Computed values

Cs₂SnS₃ [C2/m] by PBE0 → ΔE_f -1.08 eV atom⁻¹
LiSr₂ReN₄ [P2₁/m] by r²SCAN+rVV10, without spin-orbit coupling, over all directions → electron band mass 0.81 m_0
AgIn₁₆Nb₁₅O₄₈ [P1] by r²SCAN+rVV10 → B_0 48 GPa
BaSr₃O₄ [Pm3̄m], carbon dopant on an oxygen site (C_O) by r²SCAN, against HSE06's band edges → E_C − E_D 2.24 eV, acceptor ionisation energy (E_A − E_V) 2.46 eV, ionisation energy of the defect's deepest level with respect to the closer band edge 1.69 eV
ZnAl2Se4 [I-4], (101) surface by r²SCAN+rVV10 → γ_surf 0.77 J/m2
Ni₃Pt₂Sn₄ [P3m1] by r2SCAN → shear modulus of elasticity 56 GPa, E 149 GPa
Li2FeAlO4 [C2221] by r²SCAN+U → largest atomic magnetic moment 3.80 Bohr magnetons, J_s 0.00 T, energy change from FM to the most stable non-FM ordering -5 meV per magnetic atom
ThRhAl (213̄0) surface [P6̄2m] by r2SCAN → γ_surf 1.52 J/m2